We ran SevenNet-0 (machine-learned potential) on the barium nickel lead oxide BaNi2Pb2O7 [#139] (remark: not the ground state) and found that its bulk modulus K is 128 GPa. We ran HSE06 on the hafnium niobium arsenide Hf2NbAs [#123] and found that its bulk modulus K is 144 GPa. We ran PET-OMat-S (machine-learned potential) on GeTi2SiSb2 [#115] and found that its bulk modulus K is 105 GPa. When HfTiVN3 [P3m1] is calculated with HSE06, the bulk modulus K is 274 GPa.